HSE06 predicts that KHClI (Pm) (remark: doubtful) has a hole mass (harmonic mean over directions) of 1.405 m_e. AM05 gives HgNa₂Br₄ (Cmmm) (remark: doubtful) a hole mass (harmonic mean over directions) of 1.683 m_e.